Calculated properties

r²SCAN gives Mg2Cd4Se5Te in Cm, #8 a volume of 29.1 Å³/atom.